Al7BN8 in Cm, Ce on B's site, an ordered alloy by DD-RSH-CAM => shortest Ce–N separation, defect charge +1 2.17 Å, displacement of Ce from the lattice site in charge state +1 0.15 Å, shortest Ce–N separation, defect charge 0 2.29 Å, displacement of Ce from the lattice site in charge state 0 0.12 Å, shortest Ce–N separation, defect charge -2 2.26 Å, displacement of Ce from the lattice site in charge state -2 0.11 Å